Calculated properties

When PbZrCl6 (No. 12) is calculated with r2SCAN+rVV10, the in-plane electron effective mass is 1.5 m₀, the electron effective mass for density of states calculations is 4.0 m₀, the effective density of states for electrons at T = 300 K is 2e+20 cm^-3, the energy of the next conduction band above the lowest one is 0.03 eV, the effective mass of a hole (m*_h) is 0.75 m₀ and the in-plane m_h* is 0.50 m₀.
We ran DFT (r2SCAN) on Mg5Au3Sn (P63/mcm) and found that its Au 5d PDOS per atom integrated over occupied states is 9.8, its gold 5d band centre (filled states only, Fermi level at zero) is -5.08 eV, its Sn 5s PDOS per atom integrated over occupied states is 1.7, its tin 5s band centre (filled states only, Fermi level at zero) is -7.33 eV, its Sn 5p PDOS per atom integrated over occupied states is 3.4 and its tin 5p band centre (filled states only, Fermi level at zero) is -3.58 eV.
When RbTl2CuBr5 (I4cm) is calculated with r2SCAN+U+rVV10, the DOS at E_F is 0.35 per eV per atom.
We ran DFT (r2SCAN) on RbNdP4O12 (rubidium neodymium tetraphosphate) (No. 14) and found that its electron effective mass for density of states calculations is 0.58 m₀, its effective density of states for electrons at T = 300 K is 1.1e+19 cm^-3, its energy of the next conduction band above the lowest one is 0.43 eV, its effective mass of a hole (m*_h) is 34 m₀, its hole DOS effective mass is 17 m₀ and its effective valence band density of states (300 K) is 1.8e+21 cm^-3.
We ran hybrid DFT (HSE06) on Li4ZnReO6 (C2) and found that its calculated lowest direct bandgap is 1.66 eV.
When TlHoTe2 (No. 166) is calculated with r2SCAN+rVV10, the in-plane electron effective mass m*_ab is 0.38 m₀ and the electron effective mass along the c axis is 4.5 m₀.
When CaHgSn (P63mc) is calculated with DFT (r2SCAN), the formation enthalpy is -0.60 eV atom⁻¹.
When EuCo2Al9 (No. 191) is calculated with DFT (r2SCAN), the real part of the dielectric function at 633 nm is 6.0 and the imaginary part of the relative permittivity at 633 nm is 34.
We ran r2SCAN+U on PbCoHBP2O9 (No. 2) and found that its abs(C_Q) for B is 0.466 MHz and its highest zero-field quadrupole resonance frequency of the B nuclei is 0.250 MHz.
When Sr2MgIr4Ge3 (No. 115) is calculated with DFT (r2SCAN), the plasma frequency ω_p is 3.57 eV, the rms Fermi velocity ⟨v_F²⟩^(1/2) is 5.18 ×10⁵ m/s, the λ × ρ_0 is 20.3 ×10⁻¹⁶ Ω m², the minimum plasma frequency is 3.40 eV, the largest intraband plasma frequency is 3.65 eV and the resistivity × MFP along the best axis is 19.0 ×10⁻¹⁶ Ω m².
When BaPtGe3 (No. 107) is calculated with DFT (r2SCAN), the shear modulus is 45.6 GPa, the elastic modulus is 116 GPa, the Poisson's ratio σ is 0.27, the density is 8.44 g/cc, the bulk modulus is 84.1 GPa and the elastic anisotropy index Aᵁ is 0.02.
We ran r2SCAN+rVV10 on Cd3In2Cl8 (No. 12) and found that its mean Bader basin volume V_Bader of Cd is 15.9 Å^3, its mean Bader basin volume V_Bader of In is 32.4 Å^3 and its mean Bader basin volume V_Bader of Cl is 31.1 Å^3.